First-principles data

At the vdW-DF level, BaSrBi4O12 (space group C2/m) (remark: doubtful: it includes the strain energy of another functional's geometry) shows a mixing energy relative to SrBi2O6 and BaBi2O6 in the P-31m structure of 5.028 meV atom⁻¹.